First-principles data

crystal; space group; system; method; computed direct band gap [eV]
Sn2LaKO6; P4/mmm; uniaxially strained by +3% along [001]; HSE06@PBE; 3.430